DFT results

With PET-OMat-S (machine-learned potential), we obtain for a substitutional Cd impurity at the Cu site in tetragonal BaLaCuO₄ (#107) (1/5 substitution) a substitution energy of 0.02 eV.
With PBEsol, we obtain for Ga substituting for In (10-fold site) in Ag4In5 (C2/m) (1 in 15) a substitution energy of -0.04 eV.
Calculations on a substitutional Bi impurity at the Ca site in ilmenite-type calcium stannate (1/8 substitution) with HSE06 (remark: doubtful: it includes the strain energy of another functional's geometry) yield a substitution energy of 7.14 eV.
Calculations on Au substituting for Ag (site 3 of 7) in Ag7Al3 (Pm) (1 in 28) with mBEEF (remark: doubtful: it includes the strain energy of another functional's geometry) yield a substitution energy of -0.38 eV.